- tungsten silicide (WSi2) (space group I4/mmm, tetragonal), vacancy-mediated migration of Zr, replacing tungsten, with a tungsten-site vacancy as its partner: r2SCAN meta-GGA (remark: this method missed its lab check; may not be converged with the cell's size; an upper bound) Q at fixed vacancy concentration 6.94 eV